Within DFT (r2SCAN), an O atom (bonded to 3 In and 1 Zn; 2.78 Å from the defect) at an O vacancy (charge 0; the missing O was bonded to 3 In and 1 Zn; nearest metals In at 1.9 Å, In at 2.0 Å, In at 2.4 Å, Zn at 2.7 Å and Ga at 3.6 Å) in a-InGaZnO (In:Ga:Zn = 4:1:1) (remark: not checked against measurements; a learned potential made the glass; it may ionize in a larger cell; with the core hole its sign may differ) is found to have an initial-state O 1s binding-energy shift (relative to its element's mean in the defect-free film) of 0.07 eV and an initial-state O 1s binding-energy shift (relative to the same atom without the defect) of 0.27 eV. An O atom (bonded to 1 In, 1 Ga and 1 Zn; 2.58 Å from the defect) at an O vacancy holding one H (charge +1; as H on metal; the missing O was bonded to 2 In and 1 Ga; nearest metals Ga at 1.8 Å, In at 2.3 Å, In at 2.4 Å, Ga at 3.3 Å and Zn at 3.4 Å) in reduced-density amorphous InGaZnO4 (ρ = 4.75 g cm⁻³) was studied in DFT (r2SCAN) (remark: not checked against measurements; a learned potential made the glass; without the cell's charged background, about 0.2 eV higher per unit of positive charge; with the core hole its sign may differ), where its initial-state O 1s binding-energy shift (relative to its element's mean in the defect-free film) equals 0.46 eV and its initial-state O 1s binding-energy shift (relative to the same atom without the defect) equals 0.48 eV.